First-principles data

* Ca2FeTaO6 in R3, No. 146: r2SCAN+U+rVV10, with HSE06's ε∞ largest longitudinal piezoelectric voltage coefficient 51.7 mV m/N, largest coupling of a longitudinal thickness vibration 20.9 %, largest coupling of a shear thickness vibration 13.6 %, largest harvesting figure e31,f²/ε 10.5 GPa
* Bi2FeGaO6 in Pc, No. 7: r2SCAN+U, with HSE06's ε∞ largest longitudinal piezoelectric voltage coefficient 134.1 mV m/N, largest coupling of a longitudinal thickness vibration 39.2 %, largest coupling of a shear thickness vibration 66.4 %, largest harvesting figure e31,f²/ε 72.3 GPa